hybrid DFT (HSE06) predicts that Mg on Si's site next to S on O's site in alpha-quartz SiO2 (space group P3221) (charge -1, spin 1/2, about C1 symmetry, nucleus: Si with 3 O at 1.61 Å and 1 S at 2.08 Å, 2.08 Å from the atom with the most spin) has a net unpaired spin inside the atomic Voronoi polyhedron of 0.020 electrons, a PAW-sphere s spin population of the atom of -0.003 electrons, a net p-electron spin within the atom's projector augmented-wave sphere of -0.003 electrons and a d-orbital spin population in the atom's PAW sphere of 0.004 electrons. r2SCAN+rVV10 gives the removal of one surface atom as AuI(g) on initially unpassivated gold (100) surface with iodine adsorbed to an areal density of 0.7 atoms/nm² (surface unit cell of 1.34 nm²) (remark: not checked against measurements; an upper bound) a minimum removal energy over the sites sampled, any ligands coming from the surface of 4.04 eV.